Within r2SCAN+rVV10, the reaction [C4H9S]* + HfCp2Cl2 → Cl* + [C4H9S]Hf(C5H5)2Cl (HfCp2Cl2 = dichlorobis(cyclopentadienyl)hafnium) at a full inhibitor layer of butanethiol (bound by BuSH + OH* → C4H9S* + H2O; 3.3 per nm²) on amorphous HfO2 surface bearing 6.7 OH groups per nm² (simulation cell cross-section 1.19 nm²) (remark: an unconfirmed saddle; one patch of a glass that a learned potential made) is found to have a q_B(reacting S, TS) from Bader charge analysis of -0.69 e and a q_B(reacting Cl, TS) from Bader charge analysis of -0.71 e.
The reaction C4H9S* → C4H8 + SH* at a full inhibitor layer of butanethiol (bound by BuSH → C4H9S* + H*; 0.7 per nm²) on dried amorphous SiO2, with strained, exposed Si and 1.4 free OH per nm² (1.45 nm² cell) was studied in r2SCAN+rVV10 (remark: one patch of a glass that a learned potential made; the slab has a lower form), where its q_B(reacting S, TS) from Bader charge analysis equals -1.32 e and its q_B(reacting H, TS) from Bader charge analysis equals 0.20 e.